According to PET-OMat-S (machine-learned potential), tetragonal Cd2Sc (space group I41/amd) has a formation energy per atom of -0.2 eV atom⁻¹.

At the PET-OMat-S (machine-learned potential) level, hexagonal Sn4Co7 (space group P-6m2) shows a formation energy per atom of 0.1 eV atom⁻¹.

At the PBE level, hexagonal ReWS4 (space group P-6m2) (remark: doubtful: it includes the strain energy of another functional's geometry) shows a formation energy per atom of -0.6 eV atom⁻¹.

At the PBE level, triclinic In4NPAs2 (space group P1) (ordered P1 structure with 50% unlike-atom pairs) (remark: doubtful: it relaxed to a cell whose proportions differ from the given one's by over 8%) shows a formation energy per atom of 0.0 eV atom⁻¹.

At the LDA level, trigonal Ga2Li2SSe3 (space group P3m1) (remark: doubtful: it includes the strain energy of another functional's geometry) shows a formation energy per atom of -0.6 eV atom⁻¹.

According to PBEsol+D3(BJ), hexagonal ordered GaTe0.5Se0.5 (space group P-6m2) has a formation energy per atom of -0.4 eV atom⁻¹.

According to r²SCAN, trigonal NbTaSSe3 (space group P3m1) (remark: doubtful: it includes the strain energy of another functional's geometry) has a formation energy per atom of -1.0 eV atom⁻¹.

According to PBE, orthorhombic MgGeN2 (space group Pna21) (remark: doubtful: it includes the strain energy of another functional's geometry) has a formation energy per atom of -0.5 eV atom⁻¹.